DFT results

When Al (Fm-3m, No. 225) (in hydrostatic tension) is calculated with DFT (r2SCAN), the volume change (at 12% mean linear strain) is 40.5 %, the volume change (at 14% mean linear strain) is 48.2 % and the volume change (at 16% mean linear strain) is 56.1 %.
When Ir (Fm-3m, No. 225) (in shear on (111) along [1-10], other stresses relaxed) is calculated with DFT (r2SCAN) (remark: past the first instability in r2SCAN), the volume change (at 12.2% shear strain) is 0.9 %, the volume change (at 14% shear strain) is 1.1 %, the volume change (at 15.8% shear strain) is 1.4 % and the volume change (at 17.5% shear strain) is 1.7 %.
We ran DFT (r2SCAN) on SiO2 (P3121) (α-quartz structure, in tension along [10-10], other stresses relaxed) and found that its volume change (at 12.5% tensile strain) is 4.6 %, its volume change (at 15% tensile strain) is 4.8 %, its volume change (at 17.5% tensile strain) is 5.0 %, its volume change (at 20% tensile strain) is 5.2 %, its volume change (at 22.5% tensile strain) is 5.4 % and its volume change (at 25% tensile strain) is 5.7 %.
When RuAl (Pm-3m) (in tension along [221], other stresses relaxed) is calculated with DFT (r2SCAN) (remark: run without spin, though a magnetic state lies lower at the highest stress), the volume change (at 1% tensile strain) is 0.5 %, the volume change (at 2.5% tensile strain) is 1.2 %, the volume change (at 5% tensile strain) is 2.5 %, the volume change (at 7.5% tensile strain) is 3.7 %, the volume change (at 10% tensile strain) is 4.9 % and the volume change (at 12.5% tensile strain) is 6.1 %.